Calculated properties

Ca2Mg4Zn, (0001) film, about 15 Å thick (on the ordered crystal's own axes), with Ag for the outermost Mg by DFT-LDA -> work function Φ 4.11 eV
SrLa2Sn2 in P4/mbm, (100) surface, 13.5 Å film by HISS -> work function Φ 3.61 eV
HfPdSb in Pnma, (010) surface, 6.5 Å film by r2SCAN meta-GGA -> work function Φ 4.21 eV
Ag7Cu3 in P4/mmm, (110) surface, 8.1 Å film by optB88-vdW -> work function Φ 4.37 eV